Simulation summary

At the r2SCAN+rVV10 level, a neutral Pd vacancy (site 2 of 2) in monoclinic PdSeS (space group P2_1/c) (24-atom supercell, referenced to the pure elements) (remark: doubtful: it includes the strain energy of another functional's geometry) shows a defect formation energy of 1.62 eV.